Simulation summary

| formula | symmetry | functional | result |
|---|---|---|---|
| strontium yttrium vanadium oxide (Sr2YVO6) | P21/c | HSE | calculated smallest direct band-gap energy E_g,dir 3.09 eV |
| Ca-Pd-Tl compound CaPd2Tl | Fm-3m | r²SCAN, for the best-conducting or the mean polarisation | energy of the first plasmon for the polarisation of highest conductivity or averaged over polarisations 10.36 eV |